Simulation summary

DFT-r2SCAN run on NiSn4 (space group P4/mmm) finished: Ni–Sn nearest-neighbor distance = 2.70 Å